DFT results

## a shorted capacitor of polar (Pca21) HfO2 (111) between V(111) electrodes, 6 cation planes thick, bcc V strained to fit the film, abrupt single-domain model, polarization counted from cubic fluorite, at the interface that the polarization points toward
r²SCAN+rVV10 results
remark: not checked against measurements; an electrode reconstructed
N_contacts/A for O(film)–V(electrode): 11.1 per nm²
smallest interatomic separation between film-side O and electrode-side V: 1.89 Å
average O(film)–V(electrode) contact distance: 2.01 Å
N_contacts/A for Hf(film)–V(electrode): 40.1 per nm²
smallest interatomic separation between film-side Hf and electrode-side V: 2.76 Å
average Hf(film)–V(electrode) contact distance: 3.39 Å

## tetragonal P4mm PbZr0.5Ti0.5O3(001) ferroelectric capacitor with V(001) electrodes under short-circuit boundary conditions, 16 cation planes thick, ending in (Zr,Ti)O2 below and PbO above, ordered alloy, bcc V strained to fit the film, single domain, polarized toward the top interface, at the interface that the polarization points away from
r²SCAN+rVV10 results
remark: not checked against measurements; the electrode is strained by up to 5.3%
N_contacts/A for O(film)–V(electrode): 12.6 per nm²
smallest interatomic separation between film-side O and electrode-side V: 1.91 Å
average O(film)–V(electrode) contact distance: 1.91 Å
N_contacts/A for Ti(film)–V(electrode): 12.6 per nm²
smallest interatomic separation between film-side Ti and electrode-side V: 2.96 Å
average Ti(film)–V(electrode) contact distance: 3.06 Å